First-principles data

h-BN [P63/mmc, No. 194], complex of N on the B site and N on the B site, at the measured lattice, charge -1, spin 1/2, about C1 symmetry, nucleus: B with 3 N at 1.43 to 1.45 Å, 2.43 Å from the atom with the most spin by r2SCAN on HSE06 geometries (remark: a lower, rearranged state exists; in a test radical the isotropic part was over 25% off the all-electron value) → isotropic ¹¹B hyperfine coupling a 17.8 MHz, axial ¹¹B hyperfine coupling b (A∥ = a + 2b) 2.11 MHz